Computed values

| compound | space group | method | calculated direct gap E_g^dir [eV] | calculated band gap including spin-orbit coupling [eV] |
|---|---|---|---|---|
| rhombohedral NaInBr3 | R3 | HSE06 | 2.70 | 2.48 |